Computed values

the aqueous equilibrium [Co(NH3)2(H2O)4]³⁺ + NH3 ⇌ [Co(NH3)3(H2O)3]³⁺ + H2O was studied in ωB97M-V/SMD//B3LYP-D4 with 12 explicit outer waters (remark: this method missed its lab check; the method's mean absolute error on like measurements is 1.8 log units; a species may have a lower form), where its binding constant expressed as log10 K at 25 °C equals 7.0 and its standard reaction Gibbs energy at 25 °C equals -40.1 kJ mol⁻¹.

Within ωB97M-V/SMD//B3LYP-D4 with 12 explicit outer waters, the ligand exchange [Au(H2O)4]³⁺ + Br⁻ → [AuBr(H2O)3]²⁺ + H2O in water (remark: this method missed its lab check; the method's mean absolute error on like measurements is 1.8 log units) is found to have a binding constant expressed as log10 K at 25 °C of 10.8 and a standard reaction Gibbs energy at 25 °C of -61.4 kJ mol⁻¹.

the aqueous equilibrium [Bi(NH3)3(H2O)3]³⁺ + NH3 + H2O ⇌ [Bi(NH3)4(H2O)4]³⁺ was studied in PBE0-D3(BJ)/SMD//B3LYP-D4 with 12 explicit outer waters (remark: the same calculation in ωB97M-V/SMD missed its lab check; the method's mean absolute error on like measurements is 2.2 log units), where its binding constant expressed as log10 K at 25 °C equals 5.0.

Within LC-ωPBE-D3(BJ)/SMD//B3LYP-D4 with no outer waters, the reaction [Zn(H2O)6]²⁺ + C3H3N2⁻ ⇌ [Zn(C3H4N2)(OH)(H2O)3]⁺ + 2 H2O in aqueous solution (ligand, in any protonation state: imidazole) (remark: the same calculation in ωB97M-V/SMD missed its lab check; the method's mean absolute error on like measurements is 8.8 log units) is found to have a binding constant expressed as log10 K at 25 °C of 16.7.

Within ωB97M-V/SMD//B3LYP-D4 with no outer waters, the reaction of the [Ag(H2O)5]⁺ cation with the S2O3²⁻ dianion in water to produce [Ag(S2O3)(H2O)]⁻ plus 4 H2O (ligand, in any protonation state: thiosulfate) (remark: this method missed its lab check; the method's mean absolute error on like measurements is 8.1 log units; a structure keeps a stray imaginary mode) is found to have a binding constant expressed as log10 K at 25 °C of 15.8 and a standard reaction Gibbs energy at 25 °C of -90.1 kJ mol⁻¹.

the equilibrium [ZrCl4(H2O)2](aq) + Cl⁻(aq) ⇌ [ZrCl5(H2O)]⁻(aq) + H2O was studied in PBE0-D3(BJ)/SMD//B3LYP-D4 with 12 explicit outer waters (remark: the same calculation in ωB97M-V/SMD missed its lab check; the method's mean absolute error on like measurements is 2.2 log units), where its binding constant expressed as log10 K at 25 °C equals -0.8.

the aqueous equilibrium [Zn(H2O)6]²⁺ + H2NSO3⁻ ⇌ [Zn(H2NSO3)(H2O)5]⁺ + H2O (ligand, in any protonation state: sulfamate) was studied in ωB97M-V/SMD//B3LYP-D4 with no outer waters (remark: this method missed its lab check; the method's mean absolute error on like measurements is 8.1 log units), where its binding constant expressed as log10 K at 25 °C equals 1.6 and its standard reaction Gibbs energy at 25 °C equals -9.4 kJ mol⁻¹.

the aqueous equilibrium [Cu(H2O)4]⁺ + C6H6NO6³⁻ ⇌ [Cu(C6H6NO6)(H2O)]²⁻ + 3 H2O (ligand, in any protonation state: nitrilotriacetate) was studied in LC-ωPBE-D3(BJ)/SMD//B3LYP-D4 with no outer waters (remark: the same calculation in ωB97M-V/SMD missed its lab check; the method's mean absolute error on like measurements is 8.8 log units), where its binding constant expressed as log10 K at 25 °C equals 18.9.

ligand exchange in water (C10H8N2 + [Ru(H2O)6]³⁺ ⇌ [Ru(C10H8N2)(H2O)4]³⁺ + 2 H2O) (ligand, in any protonation state: 2,2′-bipyridine) was studied in LC-ωPBE-D3(BJ)/SMD//B3LYP-D4 with no outer waters (remark: the same calculation in ωB97M-V/SMD missed its lab check; the method's mean absolute error on like measurements is 8.8 log units), where its binding constant expressed as log10 K at 25 °C equals 28.6.

the formation of [In(C3H2O4)(H2O)4]⁺ from [In(H2O)6]³⁺ and C3H2O4²⁻ in aqueous solution with release of 2 H2O (ligand, in any protonation state: malonate) was studied in r2SCAN-D4/SMD//B3LYP-D4 with 12 explicit outer waters (remark: the same calculation in ωB97M-V/SMD missed its lab check; the method's mean absolute error on like measurements is 1.9 log units), where its binding constant expressed as log10 K at 25 °C equals 9.2.

Within PBE0-D3(BJ)/SMD//B3LYP-D4 with no outer waters, the binding of Cl⁻ to [Zn(H2O)6]²⁺ in aqueous solution to form [ZnCl(H2O)5]⁺ and H2O (remark: the same calculation in ωB97M-V/SMD missed its lab check; the method's mean absolute error on like measurements is 8.8 log units) is found to have a binding constant expressed as log10 K at 25 °C of 8.6.

Within LC-ωPBE-D3(BJ)/SMD//B3LYP-D4 with no outer waters, [Co(H2O)6]²⁺ + CH4N2S ⇌ [Co(CH4N2S)(H2O)5]²⁺ + H2O in water (ligand, in any protonation state: thiourea) (remark: the same calculation in ωB97M-V/SMD missed its lab check; the method's mean absolute error on like measurements is 8.8 log units) is found to have a binding constant expressed as log10 K at 25 °C of 1.6.